Simulation summary

Crystal  Space group  Method  ω_p [eV]  v_F,rms [×10⁵ m/s]  Figure of merit ρ_0λ [×10⁻¹⁶ Ω m²]  Lowest free-carrier plasma energy [eV]  Maximum plasma frequency [eV]  Electrical resistivity times electron mean free path (ρ·λ) for transport along the best axis [×10⁻¹⁶ Ω m²]
NiPd  Cmcm  r²SCAN  5.41  3.39  7.98  4.89  6.10  5.45